{"formula": "SiH₄* → SiH₃* + H* on Mo(110) precovered with 2.9 (CH₃)₃CN/nm²", "case": "lateral cell area: 1.75 nm²", "xc": "harmonic transition-state theory on rev-vdW-DF2", "remark": "this method missed its lab check on clean surfaces' barriers; an adsorbed state may be short-lived", "log10 of the backward rate constant in s⁻¹ (300 °C, per site at unit coverages)": 7.4}
{"formula": "surface decomposition of SiClI* to SiI* + Cl* on the Si termination of tetragonal-phase MoSi₂(112)", "xc": "harmonic transition-state theory on rev-vdW-DF2", "remark": "this method missed its lab check on barriers; the surface itself rearranges", "log10 of the backward rate constant in s⁻¹ (300 °C, per site at unit coverages)": 7.1}
{"formula": "reaction Ti(C6H6)2* → Ti(C6H6)* + C6H6* on Si-terminated C54-TiSi2(111) precovered with 17.6 Si per nm²", "case": "lateral cell area: 1.82 nm²", "xc": "harmonic transition-state theory on RPBE//rev-vdW-DF2", "remark": "the surface itself rearranges; the layer rearranges into a lower form than its reference; an adsorbed state may be short-lived; the layer is metastable; DFT didn't follow the whole path", "log10 of the backward rate constant in s⁻¹ (300 °C, per site at unit coverages)": -3.8}
{"formula": "Al(CH₃)Cl₂* → AlCl₂* + CH₃* on Ru(0001)", "xc": "harmonic transition-state theory on rev-vdW-DF2", "remark": "this method missed its lab check on barriers; no saddle, as the path falls straight to the products", "log10 of the backward rate constant in s⁻¹ (300 °C, per site at unit coverages)": 10.3, "log10 of the reaction probability per collision from the gas (300 °C)": 0.0}